Calculated properties

- non-crystalline Al0.61Nb0.22Hf0.17O1.805: r²SCAN (remark: a learned potential made the glass) static dielectric constant 13.427
- non-crystalline Ta0.58Ti0.42O2.29: r²SCAN (remark: a learned potential made the glass) static dielectric constant 23.831
- non-crystalline Ti0.85Bi0.08Si0.07O1.96: r²SCAN (remark: a learned potential made the glass) static dielectric constant 26.952
- non-crystalline Si0.52Ca0.29P0.11B0.08O1.725: r²SCAN (remark: a learned potential made the glass) static dielectric constant 6.700
- amorphous Si53Mg23Y19B5 oxide: r²SCAN (remark: a learned potential made the glass) static dielectric constant 8.087
- amorphous Sn72Ge19In9 oxide: r²SCAN (remark: a learned potential made the glass) static dielectric constant 13.879
- amorphous Si53C30H10N7 at 2.502 g/cm³: r²SCAN (remark: a learned potential made the glass) static dielectric constant 12.451
- amorphous Si81Y14Al5 oxynitride with 56% N: r²SCAN (remark: a learned potential made the glass) static dielectric constant 9.046
- amorphous Hf59La24Al17 oxide: r²SCAN (remark: a learned potential made the glass) static dielectric constant 19.200
- non-crystalline As24Ge37Sb8Te31: r²SCAN (remark: a learned potential made the glass) static dielectric constant 26.420
- non-crystalline La0.95Sc0.05OxNy (N/(N+O) = 0.19): r²SCAN (remark: a learned potential made the glass) static dielectric constant 26.165
- non-crystalline Sn0.64Ga0.2Si0.16O1.9: r²SCAN (remark: a learned potential made the glass) static dielectric constant 12.075